Computed values

Crystal & Symmetry & Method & Result \\
\hline
V(PO$_{4}$)Cl & C2/c, no. 15 & r2SCAN+U & zz component of the V electric-field-gradient tensor in its principal axis system -4.27 ×10²¹ V/m²; asymmetry parameter of the electric field gradient at V 0.86; V NQCC (absolute value) 5.37 MHz; highest V NQR frequency 1.06 MHz; zz component of the P electric-field-gradient tensor in its principal axis system -2.89 ×10²¹ V/m²; asymmetry parameter of the electric field gradient at P 0.99 \\
Y$_{2}$RhCu$_{3}$Ge$_{4}$ & P$\bar{4}$m2, no. 115 & DFT (r2SCAN) & zz component of the Y electric-field-gradient tensor in its principal axis system -1.29 ×10²¹ V/m²; asymmetry parameter of the electric field gradient at Y 0.95; zz component of the Rh electric-field-gradient tensor in its principal axis system -3.61 ×10²¹ V/m²; asymmetry parameter of the electric field gradient at Rh 0.00 \\
Cs2Co3(N3)8 & P21/c & DFT (r2SCAN) & zz component of the Cs electric-field-gradient tensor in its principal axis system 4.96 ×10²¹ V/m²; asymmetry parameter of the electric field gradient at Cs 0.20; Cs NQCC (absolute value) 0.412 MHz; highest Cs NQR frequency 0.088 MHz \\
MgZnGe & P4/nmm, no. 129 & DFT (r2SCAN) & zz component of the Mg electric-field-gradient tensor in its principal axis system -0.44 ×10²¹ V/m²; asymmetry parameter of the electric field gradient at Mg 0.00; Mg NQCC (absolute value) 2.11 MHz; highest Mg NQR frequency 0.634 MHz; zz component of the Zn electric-field-gradient tensor in its principal axis system -1.29 ×10²¹ V/m²; asymmetry parameter of the electric field gradient at Zn 0.00 \\